Simulation summary

orthorhombic Al$_{4}$AuCoY$_{2}$ [Amm2] by r2SCAN → Al 3p orbital occupancy per atom 2.3, mean energy of the filled aluminum 3p states measured from the Fermi level -2.91 eV